DFT results

* amorphous Al₂O₃ surface with an OH density of 7.2 nm⁻², pinacolborane adsorbed, supercell area of 1.11 nm²: r2SCAN+rVV10 (remark: includes a surface proton's move; one patch of a glass that a learned potential made; the slab has a lower form) change in the cell's dipole moment on adsorption (positive if its positive end points outward) 0.28 e Å, zero-point energy correction to the adsorption energy 0.05 eV, entropy change upon adsorption within the harmonic approximation, T = 250 °C, p = 1 bar -199 J/(mol K)
* aqueous-phase silicon–nitrogen bond scission by HF₂⁻ in silicon oxynitride modeled as the Si(NHSiH₃)(OSiH₃)(OH)-NHSiH₃ cluster, explicit solvation by 3 further H2O, 1 mol dm⁻³ etchant, by an associative mechanism: PBE0-D3(BJ)/SMD//B3LYP-D4 (remark: this method missed its lab check; ωB97M-V's Si-N barriers are far below those from measured etch rates) overall free-energy barrier ΔG‡ (25 °C, largest climb from the reactants or any earlier minimum) 50.1 kJ mol⁻¹, lg(k/s⁻¹) per bond from Eyring theory at 25 °C and c(etchant) = 1 mol/L 4.0
* chromium-doped wurtzite AlN (33.3% of cation sites), cell relaxed to zero stress, single Al₃₂Cr₁₆N₄₈ SQS, all units switched together via the layered hexagonal phase: DFT-r2SCAN (remark: not checked against measurements; a structure has almost no gap, so the k-mesh may be too coarse; an electronic state is unsure) ferroelectric switching barrier 57.1 meV per formula unit, end-point energy difference of the switching path (final minus initial) at fixed dopant arrangement 2.4 meV per formula unit
* SiH2(NHtBu)2 adsorbed on amorphous Si3N4 with 4.3 NH2 and 4.3 NH per nm², not dissociated, surface concentration 0.43E14 cm-2: HSE06-D3//r2SCAN+rVV10 (remark: not checked against measurements; one small patch, and a learned potential made the glass; the surface is metastable, as it has a lower form) E_ad (negative values indicate attraction to the surface) -1.05 eV
* α-PbO₂-type TiO₂ with 1 Si substituted for Ti per 16 formula units, unstressed C2 phase: r2SCAN+rVV10 (remark: not checked against measurements; the α-PbO2-type cell's phonons weren't tested) shortest cell length 4.510 Å, median of the lattice constants a, b and c 4.861 Å, longest lattice parameter 5.462 Å, V per formula unit 29.93 Å3, largest deviation of an atom from its ideal position 0.17 Å
* reaction in water in which HO₂⁻ oxidizes the Si-H bond of SiH(GeH₃)F-H (a molecular model of SiGe), microsolvated by 3 additional H2O, c(etchant) = 1 mol/L, oxidation in multiple steps: r2SCAN-D4/SMD//B3LYP-D4 (remark: this method missed its lab check) overall free-energy barrier ΔG‡ (25 °C, largest climb from the reactants or any earlier minimum) 22.0 kJ mol⁻¹, lg(k/s⁻¹) per bond from Eyring theory at 25 °C and c(etchant) = 1 mol/L 8.9
* H-type WSe₂/MoSe₂ heterobilayer with AbA/BaB stacking (bottom/top), sites lettered from the bottom, anions in capitals, strained to a common lattice, doped by two symmetric gates, carriers at 300 K, atoms held fixed, steps are vacuum above minus below, each extrapolated to the plane midway between the outermost atoms: r2SCAN+rVV10 (remark: this method missed its lab check) potential jump when doped with 3×10¹³ e⁻/cm² -189.4 mV
* zinc blende Ge₀.₅Si₀.₅, Pt in an interstitial position: DFT-r2SCAN QTAIM charge of the Pt atom with the defect in the 0 charge state -1.12 e
* beta1-NiZn, (110) surface orientation, [001] transport direction, no grain boundaries, purely diffuse surface scattering: r2SCAN + a Boltzmann size-effect model (remark: not checked against measurements; its bulk resistivity comes from a calculation that missed its lab check) 295 K resistivity of a 5 nm-thick film 6.36 μΩ·cm, 295 K resistivity of a 10 nm-thick film 4.76 μΩ·cm, 295 K resistivity of a 20 nm-thick film 3.77 μΩ·cm
* substitutional F impurity at a lattice site 4.6 Å beneath the (111) surface of Pt: rev-vdW-DF2 F height above the topmost atoms of the clean surface -4.71 Å, Δr(F) relative to the lattice site 0.13 Å, F–Pt nearest-neighbour distance 2.67 Å, q_Bader(F) -0.64 e, maximal displacement magnitude among host atoms 0.09 Å
* unsupported 8-cation-layer (011) slab cleaved from ferroelectric o-HfO₂ (Pca21), biaxially strained by -1.5%, positive and negative faces capped with OH⁻ and H⁺ respectively, 1 of each per 36 Å² cell, polar axis [001]: r2SCAN+rVV10 (remark: not checked against measurements) average nearest-neighbour bond length in cation plane 7 starting from the polarisation's positive face 2.127 Å, average nearest-neighbour bond length in cation plane 8 starting from the polarisation's positive face 2.074 Å
* Si-terminated (112) slab of tetragonal MoSi₂ with Ti substituted at one Si site 4.4 Å below the surface: rev-vdW-DF2 (remark: this method missed its lab check on pure metals) ΔE_sub (Ti from Ti(s), Si to Si(s)) 0.57 eV